DFT results

formula  system  method  remark  Mg 2p3/2 core-level binding energy (CLBE, from the surface's pre-adsorption vacuum level, aligned to one measured peak) [eV]
clean (100) surface of MgO  surface Mg atom (bonded to 5 O, and to Cl of the adsorbate; level with the adsorbate-free surface's top heavy atom; one of 2 alike) beside intact adsorbed AlCl3, coverage = 0.71/nm2  r2SCAN ΔSCF on r2SCAN+rVV10 geometries  its lab check passed, but had no case like this; its calibration, in a metal, may not carry over  53.92